Calculations on anatase-type zirconia [I41/amd, no. 141] with rigid-ion Morse (force field) yield an energy difference ΔE with respect to the Pca21 phase of 48.40 meV per atom.

With SevenNet-0 (machine-learned potential), we obtain for baddeleyite-type hafnium oxide an energy difference ΔE with respect to the Pca21 phase of -24.77 meV per atom.